We ran r²SCAN+rVV10 on the reaction H* + H* → H2(g) (recombinative desorption) at the two atoms of one dimer (Ge-H and Ge-H) on otherwise bare Ge₀.₈₇₅Sn₀.₁₂₅(001)-2×1 surface, biaxially strained by −1.9% to match the in-plane lattice of Ge (surface cell area 2.56 nm²) (remark: one random arrangement of the alloy; other bonds change too; the surface rearranged as it relaxed) and found that its d(H–H) at the TS (bond formed) is 1.10 Å, its TS bond length of the shorter of the two Ge–H bonds that are cleaved is 1.69 Å, its transition-state interatomic distance of the Ge–H bond broken in the reaction, larger of two values is 1.96 Å and its lower bound on ν‡ (imaginary mode, absolute value) is 1174 cm-1. We ran B2GP-PLYP-D3(BJ)//ωB97X-D3(BJ) on electron-impact cracking of CFBr₂ gas to CFBr⁺ + Br + 2e⁻ (remark: not checked against measurements) and found that its thermochemical threshold at 0 K is 11.67 eV. When the bimolecular gas-phase exchange Ga(CH₃)₃ + SiH(CH₃)₃ → GaH(CH₃)₂ + Si(CH₃)₄ is calculated with transition-state theory with Eckart tunneling on ωB97M-V//ωB97X-D3(BJ) (remark: not checked against measurements), the log10 of the bimolecular rate constant in cm³/(molecule·s) at 100 °C (high-pressure limit) is -32.3, the log10 of the bimolecular rate constant in cm³/(molecule·s) at 200 °C (high-pressure limit) is -28.8, the log10 of the bimolecular rate constant in cm³/(molecule·s) at 300 °C (high-pressure limit) is -26.4 and the log10 of the bimolecular rate constant in cm³/(molecule·s) at 400 °C (high-pressure limit) is -24.7. When the reaction [C2H3O2]* + TiCl4 → Cl* + [C2H3O2]TiCl3* at a full inhibitor layer of acetic acid (bound by AcOH → C2H3O2* + ½ H2; 7.6 per nm²) on bare ruthenium(0001) (1.57 nm² surface unit cell) is calculated with r²SCAN+rVV10 (remark: not checked against measurements; a chelated product may be lower; a product has no bond to the surface, and might desorb), the final-state energy with products adsorbed, relative to reactants at infinite separation is -0.99 eV. We ran ωB97X-D3(BJ) on the saddle point of the gas-phase HF + Si(OH)(OSiH₃)₃ → H₂O + SiF(OSiH₃)₃ reaction (singlet path; second reactant: a molecular model of a lone silanol; surface modeled: silica) and found that its absolute frequency of the imaginary mode is 480 cm-1 and its Hirshfeld partial charge summed over the first reactant's atoms is -0.04 e. We ran PBEsol + Landauer transport on the bcc molybdenum (110) junction with an approximately 10 Å thick melt-quenched Ti₂ON film at the interface (minimum-energy sample out of 3 small ones, bottom layer first, close-packed directions ∥) (remark: the same calculation in r2SCAN missed its lab check on sharp joins of pure metals; a learned potential made the glass; its magnetic state is unsure) and found that its spin-up areal resistance is 7.54 fΩ m² and its specific resistance for spin-down electrons is 7.54 fΩ m². We ran PBEsol on the 8-formula-unit anatase TiO₂ cell containing 2 substitutional La_Ti and 2 interstitial Li_i (most stable of the configurations tested, unstressed P1̄ structure, axes as in ideal anatase with a ≤ b) (remark: the same calculation in PBEsol on the r2SCAN+rVV10 structure missed its lab check; the anatase cell is partly reconstructed) and found that its ε∞,aa is 5.90, its bb component of the electronic dielectric tensor is 5.45 and its ε^∞_cc is 5.31. We ran r²SCAN+rVV10 on the reaction B-O + NH3 → B-NH2 + H-O of one molecule with one B-O bond in borosilicate glass (Si₃₀B₈O₇₂ model, Si:B = 15:4) (at one 1.37 Å bond picked for a low transition state, with the attacked B bonded to 3 O, and the leaving O to 1 B and 1 Si at an angle of 124° to the bond, at the transition state) (remark: the glass is a bond-switching model) and found that its ν_imag (rest of the glass frozen) is 709 cm-1, its distance of the departing oxygen atom from the attacked boron atom is 2.14 Å, its r(B_attacked–N_molecule) is 1.53 Å, its distance between the attacking molecule's nitrogen and the transferring hydrogen is 1.16 Å and its leaving O–transferred H separation is 1.36 Å. We ran r2SCAN on SiGe (F-43m) at a substitutional In doping level of 7.3×10²⁰ cm⁻³ (Si-site dopant fraction x = 3.12%) (neutral dopants arranged periodically in an ordered alloy, fixed undoped r2SCAN cell, without spin-orbit interaction) (remark: not checked against measurements) and found that its change in VBM energy due to doping, with the host atom cores as reference is 0.164 eV, its Bloch spectral weight of the VB edge is 89 %, its In character at the top of the valence band is 5.4 %, its CBM energy of the doped crystal relative to the pristine CBM, after alignment at the host cores is 0.051 eV, its conduction-band-edge spectral weight after doping is 98 % and its percentage contribution of indium to the conduction band minimum (CBM) is 1.1 %. When CH3CH2CH2CH3 adsorbed on Mo(110) is calculated with detailed balance with unit sticking on r²SCAN+rVV10//rev-vdW-DF2 (remark: the same calculation in rev-vdW-DF2 missed its lab check on binding energies), the log10 of the desorption rate constant in s⁻¹ at 200 °C is 9.4, the log10 of the desorption rate constant in s⁻¹ at 300 °C is 10.5 and the log10 of the desorption rate constant in s⁻¹ at 400 °C is 11.1. We ran DD-r²SCAN on a nitrogen vacancy defect adjacent to hydrogen in an interstitial position in wurtzite GaN (spin-polarized, total moment 0 μB at charge state +2 and 1 μB at charge state +1) (remark: one charge is never the lowest (negative U)) and found that its total mass-weighted distortion ΔQ (+2/+1) is 3.07 amu^½ Å and its max. atomic displacement, +2/+1 is 0.81 Å. We ran ωB97M(2)//PBE0-D3(BJ) on the gas-phase reaction Rh(allyl)(C2H4)2 + H2 → RhH(C2H4)2 + propene (remark: not checked against measurements) and found that its enthalpy of reaction at 298 K is 91.6 kJ/mol. When an In atom (neighbours O at 2.09, 2.11, 2.12 and 2.22 Å; nearest metal Ga at 3.08 Å; 1.76 Å from the defect) at an O vacancy (charge +1; the missing O was bonded to 1 In and 2 Ga; nearest metals In at 1.8 Å, Ga at 1.8 Å, Ga at 2.8 Å, Ga at 3.2 Å and Zn at 3.6 Å) in reduced-density amorphous InGaZnO₄ (ρ = 4.75 g cm⁻³) is calculated with r2SCAN (remark: a learned potential made the glass; this form is never the stable one in HSE06), the s-orbital spin population in the atom's PAW sphere is 0.045 electrons, the p spin population ρp inside the atom's PAW sphere is 0.039 electrons and the d-projected spin population within the atomic PAW sphere is 0.012 electrons. When the gas-phase reaction AuMe(py) → AuMe + pyridine (py: pyridine) is calculated with PBE0-D3(BJ), the d_reactant(Au-N), leaving ligand is 2.114 Å, the total Wiberg-Mayer bond order to the leaving ligand is 0.28, the relaxed force constant of the cleaved bond, before cleavage is 146 N/m, the net Bader charge on the leaving group in the reactant is 0.15 e and the ΔE_elec for dissociation into unrelaxed fragments is 139 kJ/mol. We ran TASK on O vacancy close to the Si(001)/Si₄O₅N₂ interface (0.3 Å from interface 1 on the amorphous Si₄O₅N₂ side) (remark: one site in one model; shallow levels aren't counted) and found that its defect charge stable across the Si bandgap is 0.00 e. When the reaction star-C4* → CCC* + C* on Ni-terminated δ-Ni2Si(100) (axes b < a < c) (star-C4: three bare carbon atoms around a fourth) is calculated with rev-vdW-DF2, the length of the breaking C-C bond at the TS is 2.29 Å, the rigid-slab imaginary frequency at the first-order saddle point, given as a positive number is 427 cm-1, the net Bader charge of the adsorbate at the transition state is -3.01 e and the ZPVE correction to the forward barrier height is -0.06 eV. We ran r²SCAN ΔSCF on r²SCAN+rVV10 geometries on an F atom (bonded to 3 Co of the surface; one of 3 alike) of reacted ClF3 (split into Cl (on Co) and 3 × F (on Co)) on bare Co(0001) (coverage 1.19 per nm²) (remark: not checked against measurements; other products may be lower) and found that its F 1s BE shift (adsorbate-free surface's work function added, ref. average of the inequivalent Cl-bonded F atoms in ClF₃ gas) is -4.43 eV, its initial-state part of the F 1s shift (relative to F bonded to Cl in gaseous ClF3, the mean over its unlike such atoms, after adding the adsorbate-free surface's work function) is -1.27 eV and its final-state (screening) part of the F 1s shift (relative to F bonded to Cl in gaseous ClF3, the mean over its unlike such atoms, after adding the adsorbate-free surface's work function) is -3.16 eV. When interstitial Ni at the extrinsic stacking fault on (111) in Si in Fd-3m (charge 0, relative to its lowest site in the bulk) is calculated with r²SCAN (VASP) (remark: not checked against measurements), the site energy ΔE for 6-fold Si coordination, 0.1 Å from the central plane of the planar defect is -0.020 eV, the site energy ΔE for 6-fold Si coordination, 1.7 Å from the central plane of the planar defect is -0.118 eV, the site energy ΔE for 2-fold Si coordination, 3.1 Å from the central plane of the planar defect is -0.337 eV and the site energy ΔE for 6-fold Si coordination, 12.5 Å from the central plane of the planar defect is 0.000 eV. When a freestanding 1.78 nm thick membrane with (112̄0) surface orientation, made of hexagonal Os in P6₃/mmc (13-monolayer film, J ∥ [0001], 300 K) is calculated with PBEsol on rescaled r²SCAN geometries (remark: not checked against measurements; the relaxation wasn't fully converged; functionals differ widely on its moments), the Sharvin conductance per unit width is 22.4 G₀/nm, the ballistic electrical conductance divided by cross-section area is 0.979 ×10¹⁵ S/m², the specific ballistic conductance (G/A) divided by its bulk value is 0.678 and the σ/σ_bulk in the constant relaxation time approximation with τ = τ_bulk is 0.396. When W on Ga's site in β-Ga2O3 in C2/m (on the 4i site with 6 O neighbours at a mean 2.00 Å) is calculated with r²SCAN with HSE06 band edges (remark: an unsure finite-size correction; such peaks were too low in GaN), the Eem (radiative e⁻ capture, initial charge +3) is 1.36 eV. When the reaction In* + F* + Zn(C2H5)2(g) → In(C2H5)* + ZnF(C2H5)(g) at a top In atom (originally bonded to 3 O and 3 F) on fluorinated (111) facet of bixbyite In₂O₃ carrying 3.4 F per square nanometre (surface unit cell of 1.78 nm²) is calculated with RPBE//r²SCAN+rVV10 (remark: not checked against measurements; a state may be metastable), the ΔE_rxn for the ligand-uptake step is 0.90 eV. We ran transition-state theory on HSE06-D3(BJ)//r²SCAN+rVV10 on the reaction C-H* + RuO4 → C-(RuO4·H)* on methylated a-SiO₂ slab modeling SiOCH, bearing 2.8 Si-CH₃ groups and 1.4 OH groups per nm² (1.45 nm² surface unit cell, gas-phase pressure of 10 Pa) (remark: r2SCAN+rVV10 missed its lab check on sticking probabilities; a lower, reacted state exists; one patch of a glass that a learned potential made; the slab may have a lower form) and found that its Arrhenius activation energy of the surface reaction starting from the adsorbed state at 250 °C is 1.18 eV, its log10 of the surface reaction rate constant relative to the adsorbed state, k in s⁻¹, T = 250 °C is 0.1, its log10 of the reverse rate constant in s⁻¹ at 250 °C is -12.3 and its log10 of the reaction probability per surface collision at 250 °C is -9.7. When gaseous MoCp(OMe) (name: (cyclopentadienyl)(methoxo)molybdenum) is calculated with ωB97M-V without VV10//ωB97X-D3(BJ) (remark: not checked against measurements), the electronic contribution to the mean static polarizability is 16.6 Å³. We ran transition-state theory on PBE0-D3(BJ) on the gas-phase reaction BCl2(NHEt) → BCl2(NH2) + C2H4 (remark: not checked against measurements) and found that its log10 of the HPL rate constant k∞ in s⁻¹ at 200 °C is -24.1, its log10 of the HPL rate constant k∞ in s⁻¹ at 300 °C is -17.5 and its log10 of the HPL rate constant k∞ in s⁻¹ at 400 °C is -12.8. When a single Ta adatom on bare θ-TaN(0001), ending in Ta is calculated with RPBE (remark: the same calculation in r2SCAN+rVV10 missed its lab check on metal adatoms), the adatom binding energy relative to the free atom (negative = bound) is -6.182 eV. When an O atom (bonded to 4 In; 3.66 Å from the defect) at interstitial H (charge +1; as a hydroxyl; nearest metals Ga at 2.5 Å, Zn at 2.6 Å, In at 2.7 Å, Zn at 2.8 Å and In at 3.0 Å) in amorphous In-Ga-Zn oxide (In:Ga:Zn = 2:1:1) is calculated with HSE06 on r²SCAN geometries (remark: such values missed their lab check; a learned potential made the glass; includes a lasting rearrangement of the glass), the C_Q (e²qQ/h) of ¹⁷O is 3.43 MHz. When the gas-phase reaction InHMe2 → InMe2 + H is calculated with CCSD(T)//PBE0-D3(BJ) (remark: not checked against measurements), the reaction enthalpy for bond cleavage at 298 K is 298.4 kJ/mol. When OOH* → OH* + O* on Ir(111) is calculated with rev-vdW-DF2 (remark: this method missed its lab check; no saddle was found on the path), the Ea along the proposed path (from the adsorbed reactant) is 0.00 eV. When the reaction PH2C(CH3)3(g) → PHC(CH3)3* + H* (dissociative adsorption; PHC(CH3)3 goes to the In atom and H to the P atom) at two bonded surface atoms (bare In and bare P) on clean InP(110) (1.47 nm² cell) is calculated with RPBE//r²SCAN+rVV10 (remark: r2SCAN+rVV10 missed its lab check on barriers), the activation energy Ea measured from the adsorbed state is 1.20 eV, the TS energy relative to isolated reactants is 0.93 eV and the barrier ΔE‡ to the back reaction is 0.97 eV. We ran rev-vdW-DF2 on the surface step Al(CH₃)₂BrCl* + TaBr₄* → Ta(CH₃)Br₄* + Al(CH₃)BrCl* on the aluminum-terminated (110) face of Al₃Ta (remark: this method puts whole depositions too far uphill) and found that its ΔE_rxn (species adsorbed separately) is 0.51 eV. When a tin atom occupying a silicon lattice site in tetragonal MoSi₂ in I4/mmm is calculated with RPBE (remark: not checked against measurements), the ΔEf relative to the most stable Sn site (Mo-rich limit set by E_f = 0 for a native defect) is 0.00 eV, the ΔEf relative to the most stable Sn site (Si-rich limit set by E_f = 0 for a native defect) is 0.83 eV and the relative formation energy of Sn (most stable site = 0) at chemical potentials midway between the two limits is 0.00 eV. We ran ωB97M-V/SMD//B3LYP-D4 on the GeH₂(SiH₃)-SiH₃ + 2 HF reaction (aqueous, Ge-Si cleavage, SiGe cluster model) (explicit solvation by 3 extra waters, 1 molar etchant in preassociated form, direct channel, not via an adduct) (remark: this method missed its lab check; the change with temperature is unreliable; ωB97M-V's barriers for Ge and SiGe are far above those from measured etch rates) and found that its maximum Gibbs energy rise from the reactants or any minimum to a later transition state at 80 °C is 187.7 kJ/mol and its common logarithm of the transition-state theory (TST) rate per bond per second with 1 molar pre-associated etchant at 80 °C is -14.9.